Simulation summary

Compound, Symmetry, Method, Result
orthorhombic Bi2SiO5, "Pnma, No. 62", r2SCAN shifted to the HSE06 gap, refractive index for 589 nm light polarised parallel to the a-axis 2.16; nb(589 nm) 2.23; refractive index for 589 nm light polarised parallel to the c-axis 2.14
tetragonal CeIr2Si, "I41/amd, No. 141", r2SCAN meta-GGA, volume-specific absorption cross-section σ_abs/V of a small sphere in H₂O (400–700 nm) 12 μm²/μm³; volume-specific absorption cross-section σ_abs/V of a small sphere in H₂O (700–1350 nm) 3.9 μm²/μm³
hexagonal Zr3Ru3SiP2, "P-62m, No. 189", r2SCAN meta-GGA, interband imaginary permittivity ε″ at 0.5 eV 36; interband imaginary permittivity ε″ at 0.75 eV 23; interband imaginary permittivity ε″ at 1 eV 18; interband imaginary permittivity ε″ at 1.25 eV 26; interband imaginary permittivity ε″ at 1.5 eV 22; interband imaginary permittivity ε″ at 2 eV 26
orthorhombic Rb2MnSe2, "Ibam, No. 72", r2SCAN+rVV10 shifted to the HSE06 gap, refractive index for 589 nm light polarised parallel to the a-axis 2.08; nb(589 nm) 2.08; refractive index for 589 nm light polarised parallel to the c-axis 2.20
monoclinic HfZr3Se6, "C2/m, No. 12", r2SCAN meta-GGA, EFG Vzz (Hf) 8.50 ×10²¹ V/m²; asymmetry parameter of the electric field gradient at Hf 0.24; Hf quadrupolar coupling magnitude 693 MHz; highest Hf NQR frequency 148 MHz
orthorhombic MgNi3In2, "Cmmm, No. 65", r2SCAN meta-GGA, unscreened plasma energy of the conduction electrons 5.89 eV; smallest principal value of unscreened ħω_p 5.58 eV; lowest volume plasmon energy Ep 12.66 eV; localised surface plasmon Q factor (−ε1/ε2) for 633 nm light 0.17; solar absorptance of an opaque sample 41 %; light transmittance τv of a 10 nm layer 42 %
tetragonal Pa2N2Po, "I4/mmm, No. 139", r2SCAN meta-GGA, magnetic moment 0.4 μ_B/atom
orthorhombic CsLaHgTe3, "Cmcm, No. 63", HSE06 hybrid DFT, calculated minimum direct energy gap 1.83 eV; calculated band gap with SOC 1.58 eV; calculated minimum direct band gap with spin-orbit coupling 1.58 eV
tetragonal Ti5Al11, "P4mm, No. 99", r2SCAN meta-GGA, unscreened plasma energy of the conduction electrons 3.06 eV; smallest principal value of unscreened ħω_p 1.71 eV; lowest volume plasmon energy Ep 16.85 eV; solar absorptance of an opaque sample 43 %; light transmittance τv of a 10 nm layer 19 %; hyperbolic bandwidth 0.00 eV
Sr2Mg4Ge3Si, P-4m2, r2SCAN meta-GGA, reflectivity (450 nm) 49 %; reflectivity (550 nm) 39 %; reflectivity (633 nm) 33 %; reflectivity (650 nm) 32 %
monoclinic Fe2RhSe4, "C2/m, No. 12", r2SCAN+rVV10, average volume of iron atoms by Bader partitioning 11.3 Å3; average volume of rhodium atoms by Bader partitioning 15.1 Å3; average volume of selenium atoms by Bader partitioning 24.5 Å3
orthorhombic HfNbO4, "Cmmm, No. 65", r2SCAN meta-GGA, V/N 12 A^3/atom
orthorhombic RbGdHgS3, "Cmcm, No. 63", r2SCAN+rVV10, V/N 27 A^3/atom
hexagonal Ta2Cr3Cu, "P63/mmc, No. 194", r2SCAN meta-GGA, μ_0M_s 0.034 T; spin polarization at the Fermi level -1 %
tetragonal ScRhPdGa, "I-4m2, No. 119", r2SCAN meta-GGA, V/N 15 A^3/atom
NdBiO4, P2/c, r2SCAN meta-GGA, effective mass mn* for electrons 12° away from the a axis 0.36 m_e; electron effective mass at 12° from the normal to the ab plane 0.50 m_e; me* along b 0.53 m_e